First-principles data

According to harmonic transition-state theory on RPBE//rev-vdW-DF2, *CH3C(O)CHCHCHC + *O → *CH3C(O)CHCCHC + *OH on Ru(0001) has a log10 of the forward rate constant in s⁻¹ (200 °C, per site at unit coverages) of -2.4, a log10 of the forward rate constant in s⁻¹ (300 °C, per site at unit coverages) of 0.3, a log10 of the forward rate constant in s⁻¹ (400 °C, per site at unit coverages) of 2.3 and a log10 of the backward rate constant in s⁻¹ (300 °C, per site at unit coverages) of 2.7.